Si: the Si(001) surface with 1 C, 1 O and 2 H added, structure 5e85c0 by DFT-r2SCAN → energy change from the start -0.51 eV
HfO2: monoclinic HfO2 with 1 Cu, 1 F and 1 H added, and 1 O removed, in charge state +1, structure 11ff0f by PBEsol → energy change from the start -1.39 eV